Simulation summary

InGaZnO4 in P2/m, vacancy of O next to a vacancy of O, Ga and Zn ordered in rows, charge +2, on the O site with 1 Zn at 1.98 Å and 3 In at 2.15 to 2.17 Å
functional: r²SCAN
remark: such values missed their lab check, which had only other elements
initial-state In 3d core-level shift (CLS) in binding energy vs. pristine bulk, mean over 2 atoms 1.6 Å from the defect centre: 1.16 eV
initial-state In 3d core-level shift (CLS) in binding energy vs. pristine bulk, mean over 2 atoms 3.1 Å from the defect centre: 0.90 eV
initial-state Zn 2p core-level shift (CLS) in binding energy vs. pristine bulk, mean over 2 atoms 3.4 Å from the defect centre: 1.12 eV

bixbyite In2O3 in Ia-3, interstitial O, charge 0
functional: r²SCAN
remark: such values missed their lab check, which had only other elements
initial-state In 3d BE shift vs. pristine bulk (one atom, 2.1 Å from defect center): -0.15 eV
initial-state In 3d BE shift vs. pristine bulk (one atom, 2.2 Å from defect center): -0.08 eV
initial-state In 3d BE shift vs. pristine bulk (one atom, 2.8 Å from defect center): 0.10 eV
initial-state In 3d core-level shift (CLS) in binding energy vs. pristine bulk, mean over 2 atoms 3.2 Å from the defect centre: 0.07 eV
initial-state In 3d BE shift vs. pristine bulk (one atom, 3.3 Å from defect center): 0.04 eV

zinc-blende InP in F-43m, #216, interstitial H atom neighboring O replacing P, charge state +2
functional: r²SCAN
remark: such values missed their lab check, which had only other elements; one k-point can split like atoms by about 0.3 eV
initial-state In 3d BE shift vs. pristine bulk (one atom, 4.2 Å from defect center): 1.12 eV
mean P 2p BE shift vs. defect-free bulk in the initial-state approximation (2 atoms 4.2 Å from the defect centre, lower-valued of 2 groups at this distance): 0.48 eV
initial-state P 2p core-level binding energy shift relative to the pristine crystal, averaged over 2 atoms at 4.2 Å from the defect center (higher value of 2 inequivalent site types at that distance): 0.54 eV
initial-state P 2p BE shift vs. pristine bulk (one atom, 5.1 Å from defect center): 0.62 eV
initial-state P 2p core-level shift (CLS) in binding energy vs. pristine bulk, mean over 2 atoms 5.2 Å from the defect centre: 0.62 eV